single Cu adatom at a close-packed step on Cu(100) with 50% Si in the edge row, at every other site
functional: r2SCAN+rVV10
remark: the added element's arrangement is assumed
nearest-neighbour distance to Cu at the foot of the step: 2.38 Å
AIM atomic charge at the step's foot: 0.01 e
magnitude of the Hirshfeld spin moment at the step's foot: 0.00 μ_B